Calculated properties

Within HISS, a substitutional nickel impurity at the silicon site in 3C-silicon carbide (net spin 0 μB at charge +2 and 1 μB at charge +1) is found to have a mass-weighted displacement ΔQ between the charge states (+2/+1) of 0.81 amu^½ Å and a largest displacement of an atom between the charge states (+2/+1) of 0.09 Å.
the nitrogen-on-oxygen substitutional defect in amorphous indium-gallium-zinc oxide (In:Ga:Zn molar ratio of 3:2:1) (at an O site originally bonded to Ga at 1.85 Å, Ga at 1.97 Å, In at 2.25 Å, In at 2.63 Å, Fermi level at the conduction band minimum, against ½N2 and ½O2) was studied in r2SCAN meta-GGA (remark: a learned potential made the glass; not checked against measurements, and a related check on crystals missed; one site in one model; includes a lasting rearrangement of the glass), where its formation energy (charge -1) equals 3.51 eV.